DFT results

CuC₂N₃ [Pnma], +2% isotropic strain within the (001) plane
functional: LDA
calculated direct band gap: 3.193 eV

rock-salt CdTe [Fm3̄m], +1.6% strain along [001], no Poisson relaxation
functional: SCAN
density of electronic states g(E) within roughly 0.2 eV on either side of the Fermi level: 0.439 states/eV per atom
mean magnitude of the group velocity on the Fermi surface: 5.235 10⁵ m/s

TaPbNO₂ [Imma]
functional: SevenNet-0 (machine-learned potential)
volume: 13.7 Å3/atom

Al₆CuCoPt₄ [I4/mmm], +0.5% isotropic strain within the (001) plane
functional: r2SCAN
length of lattice vector a: 4.332 Å
cell length c: 17.51 Å
mass density: 10.77 g/cm3
mean NN distance: 2.576 Å
shortest center-to-vertex distance in the Al coordination polyhedron: 2.553 Å
longest Al–X distance (X = first-shell neighbor): 3.063 Å

Cu₁₃Pd₂ [P1̄], +3% isotropic strain within the (001) plane
functional: GFN1-xTB (tight binding)
volume: 14.2 Å3/atom

Al₂InC [P6₃/mmc]
functional: MACE-MPA-0 (machine-learned potential)
lowest zone-center optical phonon frequency (negative if imaginary): -36.24 1/cm

As₃Cl₁₄Br [I4/m]
functional: r2SCAN+rVV10
electron effective mass m*: 0.46 m₀

Y4GeBiSe2 [Imma], -3% biaxial strain in the (001) plane, other dimensions held
functional: r2SCAN
mean NN distance: 2.864 Å
shortest center-to-vertex distance in the Y coordination polyhedron: 2.829 Å
longest Y–X distance (X = first-shell neighbor): 3.096 Å

LaCaSe₂ [P4/mmm], -1.5% isotropic strain within the (001) plane
functional: r2SCAN+SOC
volume: 26.8 Å3/atom

CTe₂ [Pbcn], pressurized to 1 GPa
functional: rSCAN
calculated direct band gap: 0.736 eV

AgCl [R3m]
functional: HLE17
harmonic average of the effective mass of holes over crystal directions: 1.205 m₀

SiO2 [P1], +1% uniaxial strain along [100]
functional: GLLB-SC
remark: doubtful
harmonic average of the effective mass of holes over crystal directions: 5.541 m₀